formula	case	functional	remark	harmonic wave number of the lowest-energy mode in the band [cm^-1]	ω_harm (highest mode of the band) [cm^-1]
amorphous SiO2 with 4.1 OH/nm²	band of the O-H stretch of OH bonded to Si (2 modes per cell) at the reacting site before the step O-H* + SiMe3Cl → O-SiMe3* + HCl, cell area 1.5 nm²	r²SCAN+rVV10	such values missed their lab check in r2SCAN+rVV10; one small patch, and a learned potential made the glass	3844	3850